{"compound": "monoclinic barium zinc phosphide (Ba3Zn2P4)", "space_group": "No. 12", "method": "HSE06", "V/N [A^3/atom]": 25.9}
{"compound": "Al2AsSb", "space_group": "R3m", "system": "+1% uniaxial strain along [0001]", "method": "HSE06", "calculated Eg^dir [eV]": 1.101}
{"compound": "tetragonal CaLi2OTe", "space_group": "No. 123", "method": "r²SCAN+D4", "me* [m0]": 0.32}
{"compound": "monoclinic gallium telluride (Ga2Te3)", "space_group": "No. 11", "method": "r²SCAN", "V/N [A^3/atom]": 31.9}
{"compound": "TaIrNi", "space_group": "Imm2", "method": "optB86b-vdW", "remark": "doubtful: it includes the strain energy of another functional's geometry", "heat of formation [eV atom⁻¹]": -0.44}
{"compound": "WC-type NbN", "space_group": "P-6m2", "system": "-3% uniaxial strain along [11-20], other dimensions held", "method": "LDA", "density of electronic states g(E) within roughly 0.2 eV on either side of the Fermi level [states/eV per atom]": 0.115, "E_strain [meV/atom]": 20.38, "uniaxial stress σ (positive in tension) [GPa]": -21.11}
{"compound": "orthorhombic Nb-V-W compound NbVW2", "space_group": "No. 65", "method": "r²SCAN", "lattice parameter a [Å]": 3.158, "lattice parameter b [Å]": 4.510, "c lattice constant [Å]": 8.807, "density ρ [g cm⁻³]": 13.54, "mean distance to the closest neighbouring atom [Å]": 2.645}
{"compound": "trigonal cadmium mercury zinc sulfide (CdHg3Zn4S8)", "space_group": "No. 156", "method": "PET-OMat-S+D3(BJ) (machine-learned potential)", "elastic modulus C44 [GPa]": 19.49, "Poisson's ratio from the Hill-averaged bulk and shear moduli": 0.347, "speed of sound (longitudinal, polycrystalline) [km s⁻¹]": 4.032, "shear sound speed (polycrystalline) [km s⁻¹]": 1.952, "Debye temperature from elastic wave velocities [K]": 231.6}
{"compound": "β-TaNO", "method": "SevenNet-0 (machine-learned potential)", "heat of formation [eV atom⁻¹]": -1.97}
{"compound": "CsRbNaIrCl6", "space_group": "F-43m", "method": "LDA", "remark": "doubtful", "average high-frequency dielectric constant": 3.321, "zero-frequency electronic refractive index (directional average)": 1.822}
{"compound": "orthorhombic Ta-Mo-Rh-Pt compound TaMoRhPt", "space_group": "No. 47", "method": "HSE06", "shear sound speed (polycrystalline) [km s⁻¹]": 3.132, "Debye temperature from elastic wave velocities [K]": 419.6}
{"compound": "tetragonal AlB2N3", "space_group": "No. 119", "system": "at 4.5 GPa", "method": "r²SCAN", "V/N [A^3/atom]": 7.2}